First-principles data

Q: What does PBEsol give for Al₂B₆N₅P₃ (space group P3m1) (uniaxial strain ε = -2% along [11̄00])?
A: The reflectance at 589 nm is 22.76 %, the refractive index at 589 nm is 2.823, the extinction coefficient at 589 nm is 0.055, the refractive index at 193 nm is 3.001 and the extinction coefficient at 193 nm is 1.519.

Task: estimate the TM result for CrRh₂Pb (space group I4/mmm) (+1% (001) biaxial strain).
Answer: reflectance at 589 nm 64.06 %, refractive index at 589 nm 3.477, extinction coefficient at 589 nm 4.319, refractive index at 193 nm 1.669 and extinction coefficient at 193 nm 2.031

Q: What does PBEsol give for ordered CsZnSb₀.₅P₀.₅ (space group P6̄m2) (fixed Cs₂Zn₂AsP cell)?
A: The reflectance at 589 nm is 31.60 %, the refractive index at 589 nm is 3.270, the extinction coefficient at 589 nm is 0.944, the refractive index at 193 nm is 1.281 and the extinction coefficient at 193 nm is 1.738.

Q: What does r2SCAN+D3(BJ) give for HfNbPtS₆ (space group P3m1) (uniaxial strain ε = +2% along [112̄0])?
A: The reflectance at 589 nm is 36.22 %, the refractive index at 589 nm is 3.717, the extinction coefficient at 589 nm is 1.030, the refractive index at 193 nm is 2.169 and the extinction coefficient at 193 nm is 1.801.